K2TiBr4I2 (C2/m), at 1.5 GPa | PBEsol | mean atomic volume 30.3 Å³ per atom